Computed values

WO(P$_2$O$_7$) [Pnma] / r²SCAN+rVV10 / cohesive energy with spin-orbit coupling 5.72 eV/atom
C3H8Cl4N2O2W [P21/c] / r²SCAN+rVV10 / cohesive energy with spin-orbit coupling 4.20 eV/atom
CuCrHfS$_4$ [P2/m] / r2SCAN / cohesive energy with spin-orbit coupling 4.76 eV/atom
Rb$_2$Hf$_3$OF$_{12}$ [R$\bar{3}$m] / r2SCAN / cohesive energy with spin-orbit coupling 5.74 eV/atom
La$_5$Os$_2$O$_{12}$ [C2/m] / r2SCAN / cohesive energy with spin-orbit coupling 6.51 eV/atom
Rb$_3$Sc$_3$HfS$_8$ [R$\bar{3}$m] / r²SCAN+rVV10 / cohesive energy with spin-orbit coupling 5.07 eV/atom
Na$_2$CaOsO$_6$ [P2$_1$/c] / r2SCAN / cohesive energy with spin-orbit coupling 4.71 eV/atom
C$_{16}$H$_{24}$Cl$_6$N$_2$Pt [P$\bar{1}$] / r²SCAN+rVV10 / cohesive energy with spin-orbit coupling 4.40 eV/atom
C12H8Cl2N2O2Os [Pc] / r²SCAN+rVV10 / cohesive energy with spin-orbit coupling 5.33 eV/atom
TaIrSi [F$\bar{4}$3m] / r2SCAN / cohesive energy with spin-orbit coupling 7.03 eV/atom
C$_8$H$_{18}$Cl$_2$N$_2$PtS$_2$ [P$\bar{1}$] / r²SCAN+rVV10 / cohesive energy with spin-orbit coupling 4.08 eV/atom
MgHfO3 [Pnma] / r2SCAN / cohesive energy with spin-orbit coupling 6.61 eV/atom
TaP$_4$S$_5$Cl$_5$ [P$\bar{1}$] / r²SCAN+rVV10 / cohesive energy with spin-orbit coupling 3.70 eV/atom
Ca7TaSi2N9 [P21/m] / r2SCAN / cohesive energy with spin-orbit coupling 5.34 eV/atom
TaOSCl$_7$ [Pnma] / r²SCAN+rVV10 / cohesive energy with spin-orbit coupling 3.55 eV/atom
(NO$_2$)TaF$_6$ [Cmmm] / r²SCAN+rVV10 / cohesive energy with spin-orbit coupling 4.75 eV/atom
HfTiO4 [I41/a] / r2SCAN / cohesive energy with spin-orbit coupling 7.21 eV/atom
Zn$_2$BeWN$_4$ [Pmn2$_1$] / r2SCAN / cohesive energy with spin-orbit coupling 4.76 eV/atom
MgHfN$_2$ [I4$_1$/amd] / r2SCAN / cohesive energy with spin-orbit coupling 6.01 eV/atom
C$_2$H$_8$N$_2$O$_3$Pt [P2$_1$2$_1$2$_1$] / r²SCAN+rVV10 / cohesive energy with spin-orbit coupling 4.18 eV/atom
osmium pentafluoride [P2$_1$/c] / r²SCAN+rVV10 / cohesive energy with spin-orbit coupling 4.06 eV/atom
NaLi$_2$TaO$_4$ [I$\bar{4}$2m] / r2SCAN / cohesive energy with spin-orbit coupling 5.47 eV/atom
LiPtF$_6$ [P$\bar{3}$1c] / r2SCAN / cohesive energy with spin-orbit coupling 3.42 eV/atom
Hf$_2$Fe$_2$RhIrAl$_2$ [P$\bar{4}$m2] / r2SCAN / cohesive energy with spin-orbit coupling 5.70 eV/atom
Li$_2$PtH$_4$ [I4/mmm] / r2SCAN / cohesive energy with spin-orbit coupling 2.99 eV/atom
ordered CaHf$_{0.5}$Ti$_{0.5}$N$_2$ [P2/m] / r2SCAN / cohesive energy with spin-orbit coupling 5.94 eV/atom
Lu$_2$WO$_6$ [P2$_1$2$_1$2$_1$] / r2SCAN / cohesive energy with spin-orbit coupling 6.92 eV/atom
C$_2$H$_6$Cl$_3$O$_2$Ta [P$\bar{1}$] / r²SCAN+rVV10 / cohesive energy with spin-orbit coupling 4.32 eV/atom
IrP3O9 [Cc] / r2SCAN / cohesive energy with spin-orbit coupling 5.18 eV/atom
LaCuW2O8 [P-1] / r2SCAN / cohesive energy with spin-orbit coupling 6.25 eV/atom
Li7IrO6 [R3] / r2SCAN / cohesive energy with spin-orbit coupling 4.24 eV/atom
V2WO8 [Cm] / r2SCAN / cohesive energy with spin-orbit coupling 5.99 eV/atom